When GdO (space group R3m) is calculated with r²SCAN, the calculated energy gap is 0.4 eV. We ran SCAN on Zr2HfMg (space group Pmm2, orthorhombic) (remark: doubtful) and found that its average Fermi velocity is 2.023 10⁵ m/s. When Zn5SSe2Te2 (space group Imm2) (-2.4% uniaxial strain along [100]) is calculated with CHGNet 0.3.0 (machine-learned potential), the E_strain is 1.422 meV/atom and the tension-positive uniaxial stress is -0.736 GPa. When GaB4P5 (space group Cm, monoclinic) is calculated with HSE06@PBE, the calculated energy gap is 1.2 eV. We ran LAK on BeKSb (space group P6_3/mmc, hexagonal) and found that its cell volume per atom is 28 Å³/atom. We ran PET-OMat-S (machine-learned potential) on InLuSr2 (space group Fm-3m, cubic) (remark: without LO-TO splitting) and found that its maximum zone-center phonon frequency (no LO-TO splitting) is 110 cm⁻¹. We ran PBEsol on chalcopyrite AlCuSe2 (remark: without LO-TO splitting) and found that its maximum zone-center phonon frequency (no LO-TO splitting) is 360 cm⁻¹. When Sn2Si6C7Ge (space group P3m1, trigonal) is calculated with LDA (remark: doubtful), the D(E) averaged from about 0.4 eV below to about 0.4 eV above E_F is 0.116 states/eV per atom.